Calculated properties

We ran DFT (PBE) on SrPbCl4 in R-3m (+4.5% uniaxial strain along [11-20]) and found that its lowest zone-centre optic mode frequency (negative when imaginary) is 22.08 1/cm, its average high-frequency dielectric constant is 3.650 and its direction-averaged n(0) is 1.910.

When ordered In₀.₅Ga₀.₂₅Al₀.₂₅N in Pm is calculated with DFT (PBEsol), the lowest zone-centre optic mode frequency (negative when imaginary) is 92.61 1/cm.

When AlB2-type vanadium diboride in P6/mmm (ε_[11̄00] = +1.6%, uniaxial) is calculated with DFT (PBE), the lowest zone-centre optic mode frequency (negative when imaginary) is 450.4 1/cm.

We ran PET-OMat-S+D3(BJ) (machine-learned potential) on Mg2SiO4 in P-3m1 (+1.5% biaxial strain in the (10-10) plane) and found that its lowest zone-centre optic mode frequency (negative when imaginary) is 138.7 1/cm.

When cubic NbO₃Sr (ε_[110] = -1%, uniaxial) is calculated with DFT (PBE), the lowest zone-centre optic mode frequency (negative when imaginary) is 79.84 1/cm.

We ran r2SCAN meta-GGA on InSb in P63mc (on the lattice of GaSb) and found that its lowest zone-centre optic mode frequency (negative when imaginary) is -28.51 1/cm.

We ran PET-MAD-S 1.6 (machine-learned potential) on YGa2AlN4 in I-4m2 and found that its lowest zone-centre optic mode frequency (negative when imaginary) is -257.9 1/cm.

When an ultrathin sheet of GeSb₂SeTe₃ is calculated with r2SCAN meta-GGA, the lowest zone-centre optic mode frequency (negative when imaginary) is 31.50 1/cm.

We ran DFT (PBEsol) on La₂Si₂O₇ (lanthanum pyrosilicate) in P2₁/m (+1% (001) biaxial strain) and found that its lowest zone-centre optic mode frequency (negative when imaginary) is 59.15 1/cm, its average high-frequency dielectric constant is 3.375 and its direction-averaged n(0) is 1.837. Measurements on unstrained La2Si2O7 (phase not stated) find a refractive index of 1.752 (at 589 nm, least principal value).

When HfSiO4 in Cmmm is calculated with DFT (PBE), the lowest zone-centre optic mode frequency (negative when imaginary) is 152.1 1/cm and the average high-frequency dielectric constant is 4.292. In experiments on HfSiO4 (phase not stated), the electronic permittivity is 3.8.

When AlGa₂In₃N₆ in P3m1 is calculated with r2SCAN meta-GGA, the lowest zone-centre optic mode frequency (negative when imaginary) is 52.79 1/cm.

We ran PET-OMAD-S (machine-learned potential) on Ga₂MoSc in Pmm2 and found that its lowest zone-centre optic mode frequency (negative when imaginary) is 29.70 1/cm.

When GeO₇Sc₂Zr in Cmc2₁ is calculated with SevenNet-l3i5+D3(BJ) (machine-learned potential), the lowest zone-centre optic mode frequency (negative when imaginary) is -86.23 1/cm.

We ran PET-OMat-S+D3(BJ) (machine-learned potential) on InNaSe₂ in R3̄m (ε_[11̄00] = -1.2%, uniaxial) and found that its lowest zone-centre optic mode frequency (negative when imaginary) is 94.08 1/cm.

We ran DFT (PBEsol) on CNTi₂ in P4/mmm (at p = 8 GPa) and found that its lowest zone-centre optic mode frequency (negative when imaginary) is 306.5 1/cm.

When ordered Ga₀.₈Al₀.₂P₀.₄As₀.₆ in I4̄m2 is calculated with PET-OMat-S (machine-learned potential), the lowest zone-centre optic mode frequency (negative when imaginary) is 61.45 1/cm.

When GaLiO₆Sn₂ in R3 is calculated with SevenNet-0 (machine-learned potential), the lowest zone-centre optic mode frequency (negative when imaginary) is 132.5 1/cm.

We ran SevenNet-l3i5 (machine-learned potential) on HfGeO₄ (hafnium germanate) in R3̄m and found that its lowest zone-centre optic mode frequency (negative when imaginary) is -161.3 1/cm.

When B2 ruthenium monoaluminide in Pm3̄m (ε_[001] = -1.5%, uniaxial) is calculated with DFT (PBEsol), the lowest zone-centre optic mode frequency (negative when imaginary) is 323.1 1/cm.

When Ir₂TiZn in Fm3̄m (-2.4% (111) biaxial strain) is calculated with DFT-LDA, the lowest zone-centre optic mode frequency (negative when imaginary) is 175.1 1/cm.

We ran DFT (PBE) on FHLa in F4̄3m (at p = 12 GPa) and found that its lowest zone-centre optic mode frequency (negative when imaginary) is 309.5 1/cm.

We ran GFN1-xTB (tight binding) on S₂SeTi₃ in P6̄m2 and found that its lowest zone-centre optic mode frequency (negative when imaginary) is 90.36 1/cm.

When rhombohedral barium titanium oxide (+2.4% equibiaxial strain in (0001), other strain components zero) is calculated with rigid-ion Morse (force field) (remark: doubtful), the lowest zone-centre optic mode frequency (negative when imaginary) is 172.8 1/cm.

When ordered Ge₀.₁₂₅Si₀.₈₇₅ in Pmm2 is calculated with r2SCAN meta-GGA, the lowest zone-centre optic mode frequency (negative when imaginary) is 116.6 1/cm.